{"compound": "thermal ALD of CuAl2 on Al/Cu-terminated θ-CuAl2(101) from Cu(P(CH3)3)(acac), then AlH(CH3)2", "system": "doses: 10 Pa for 2 s then 100 Pa for 10 s, with 5 s purges, acac: acetylacetonate", "method": "a mean-field microkinetic model on rev-vdW-DF2 (worse than guessing on published processes)", "remark": "this model missed its lab check; growth from the precursor alone may be false; the precursor already loosens a ligand as it lands; the model has no sink for the precursor's carbon, so any that stays limits growth; saturation is unsure, as dense layers rebuild the surface; the cycles deposit an excess of the co-reactant's metal, off the film's composition, with solid Al2O3 favoured; the co-reactant alone keeps depositing its own metal", "net growth per cycle (GPC) of Al at 400 °C [atoms/nm²]": 1.3e+06, "net growth per cycle (GPC) of Cu at 400 °C [atoms/nm²]": 0.90}
{"compound": "thermal atomic layer deposition of RuAl by sequential pulses of RuH2(PF3)4 and AlH3(N(CH3)3) on the Al/Ru-terminated RuAl(110) surface", "system": "doses: 10 Pa for 2 s then 100 Pa for 10 s, with 5 s purges", "method": "a mean-field microkinetic model on r2SCAN+rVV10//rev-vdW-DF2 (worse than guessing on published processes)", "remark": "this model missed its lab check; growth from the precursor alone may be false; the slab's lower magnetic state isn't used; no growth of RuAl, with solid AlF3 favoured; that may be false, as this functional puts deposition too far uphill; the co-reactant alone keeps depositing its own metal; the precursor alone deposits more if its residues can form a compound", "net growth per cycle (GPC) of Al at 200 °C [atoms/nm²]": 0.10, "net growth per cycle (GPC) of Ru at 200 °C [atoms/nm²]": 0.00}
{"compound": "three-step thermal ALD of NiAl on Al/Ni-terminated NiAl(110) (NiCp(NO) pulse, then AlCl3, then H2)", "system": "doses: 10 Pa for 2 s then 100 Pa for 10 s then 100 Pa for 10 s, with 5 s purges", "method": "a mean-field microkinetic model on RPBE//rev-vdW-DF2 (worse than guessing on published processes)", "remark": "this model missed its lab check; the model has no sink for the precursor's carbon, so any that stays limits growth; saturation is unsure, as dense layers rebuild the surface; no growth of NiAl, with solid Al2O3 favoured; that may be false, as this functional puts deposition too far uphill", "net growth per cycle (GPC) of Al at 200 °C [atoms/nm²]": 0.00, "net growth per cycle (GPC) of Ni at 200 °C [atoms/nm²]": 0.00, "net growth per cycle (GPC) of Al at 300 °C [atoms/nm²]": 0.00, "net growth per cycle (GPC) of Ni at 300 °C [atoms/nm²]": 0.00}
{"compound": "thermal ALD of Ni2Al3 on Al-terminated Ni2Al3(10-11) from Ni(Me-amd)2, then Al(CH3)3, then H2", "system": "doses: 10 Pa for 2 s then 100 Pa for 10 s then 100 Pa for 10 s, with 5 s purges, Me-amd: N,N'-dimethylacetamidinate", "method": "a mean-field microkinetic model on rev-vdW-DF2 (worse than guessing on published processes)", "remark": "this model missed its lab check; growth from the precursor alone may be false; the precursor already loosens a ligand as it lands; the model has no sink for the precursor's carbon, so any that stays limits growth; saturation is unsure, as dense layers rebuild the surface; by-products leave only because the model's crowding weakens their binding; unlimited, CVD-like growth from an endless supply of gas, off the film's composition, with solid C favoured; not yet steady", "net growth per cycle (GPC) of Al at 100 °C [atoms/nm²]": 0.00, "net growth per cycle (GPC) of Ni at 100 °C [atoms/nm²]": 0.80}
{"compound": "thermal ALD of ZrAl3 on Al-terminated D023-ZrAl3(110) from ZrF4, then AlI3, then H2", "system": "doses: 10 Pa for 2 s then 100 Pa for 10 s then 100 Pa for 10 s, with 5 s purges", "method": "a mean-field microkinetic model on rev-vdW-DF2 (worse than guessing on published processes)", "remark": "this model missed its lab check; saturation is unsure, as dense layers rebuild the surface; no growth of ZrAl3; that may be false, as this functional puts deposition too far uphill; growth may be false, as a reactant would probably just condense", "net growth per cycle (GPC) of Al at 200 °C [atoms/nm²]": 0.00, "net growth per cycle (GPC) of Zr at 200 °C [atoms/nm²]": 0.00}
{"compound": "thermal ALD of CuAl on Al/Cu-terminated η2-CuAl(001) (axes b < c < a) from [Cu(Me-amd)]2, then Al(N(CH3)2)3, then H2", "system": "doses: 10 Pa for 2 s then 100 Pa for 10 s then 100 Pa for 10 s, with 5 s purges, Me-amd: N,N'-dimethylacetamidinate", "method": "a mean-field microkinetic model on optB88-vdW//rev-vdW-DF2 (worse than guessing on published processes)", "remark": "this model missed its lab check; growth from the precursor alone may be false; the precursor already loosens a ligand as it lands; the model has no sink for the precursor's carbon, so any that stays limits growth; the cycles deposit an excess of the co-reactant's metal, off the film's composition, with solid C favoured; the amount may depend on the film's assumed reach; the co-reactant alone keeps depositing its own metal", "net growth per cycle (GPC) of Al at 300 °C [atoms/nm²]": 67000, "net growth per cycle (GPC) of Cu at 300 °C [atoms/nm²]": 5.4}
{"compound": "thermal ALD growth of Al3Sc on aluminum/scandium-terminated Al3Sc(111) by successive exposures to Sc(N,N'-dimethylacetamidinate)3, Al(CH3)2Cl and then H2", "system": "doses: 10 Pa for 2 s then 100 Pa for 10 s then 100 Pa for 10 s, with 5 s purges, Me-amd: N,N'-dimethylacetamidinate", "method": "a mean-field microkinetic model on rev-vdW-DF2 (worse than guessing on published processes)", "remark": "this model missed its lab check; the precursor already loosens a ligand as it lands; the model has no sink for the precursor's carbon, so any that stays limits growth; saturation is unsure, as dense layers rebuild the surface; no growth of Al3Sc, with solid AlN favoured; that may be false, as this functional puts deposition too far uphill; the co-reactant alone keeps depositing its own metal; not yet steady", "net growth per cycle (GPC) of Al at 300 °C [atoms/nm²]": 0.00, "net growth per cycle (GPC) of Sc at 300 °C [atoms/nm²]": 0.00}
{"compound": "thermal ALD of IrAl on Al/Ir-terminated IrAl(110) from Ir(acac)3, then Al(CH3)2Cl, then H2", "system": "doses: 10 Pa for 2 s then 100 Pa for 10 s then 100 Pa for 10 s, with 5 s purges, acac: acetylacetonate", "method": "a mean-field microkinetic model on RPBE//rev-vdW-DF2 (worse than guessing on published processes)", "remark": "this model missed its lab check; the model has no sink for the precursor's carbon, so any that stays limits growth; some by-products' volatility is assumed; saturation is unsure, as dense layers rebuild the surface; no growth of IrAl; that may be false, as this functional puts deposition too far uphill", "net growth per cycle (GPC) of Al at 300 °C [atoms/nm²]": 0.00, "net growth per cycle (GPC) of Ir at 300 °C [atoms/nm²]": 0.00, "net growth per cycle (GPC) of Al at 400 °C [atoms/nm²]": 0.0071, "net growth per cycle (GPC) of Ir at 400 °C [atoms/nm²]": 0.00}